Computed values

ordered Cd0.5Zn0.5S (#115), S antisite on the Cd site
functional: r2SCAN with HSE06 band edges
remark: further charges may be stable
unpaired electron count at charge +2: 0.00
unpaired electron count at charge +1: 1
unpaired electron count at charge 0: 0.00
unpaired electron count at charge -2: 0.00

cubic hafnium vanadate (#205), N incorporated on the O sublattice, site 4b, x/a = 0.5, y/b = 0.5, z/c = 0.5
functional: r2SCAN with HSE06 band edges
unpaired electron count at charge +1: 2
unpaired electron count at charge 0: 1
unpaired electron count at charge -1: 0.00

Ca2TiSnSi2O10 (#2), Si vacancy
functional: r2SCAN with HSE06 band edges
remark: further charges may be stable
unpaired electron count at charge -4: 0.00

Hg3CdS4 (Pmn21), V on Cd's site
functional: r2SCAN+rVV10 with HSE06 band edges
remark: further charges may be stable
unpaired electron count at charge +3: 0.00
unpaired electron count at charge +2: 1
unpaired electron count at charge +1: 2